Crystal, Space group, System, Functional, Remark, "Bond distance r_Ga–N (bond with the largest elongation, ε_biaxial = 14%) [angstrom]", "Bond distance r_Ga–N (bond with the largest elongation, ε_biaxial = 16%) [angstrom]", "Bond distance r_Ga–N (bond with the largest elongation, ε_biaxial = 18%) [angstrom]", "Bond distance r_Ga–N (bond with the largest elongation, ε_biaxial = 20%) [angstrom]"
gallium nitride (GaN), "P6_3mc, #186", "wurtzite structure, in biaxial tension in (10-10), equal strains in the plane, free along its normal", r2SCAN, past the first instability in r2SCAN, 2.257, 2.350, 2.460, 2.625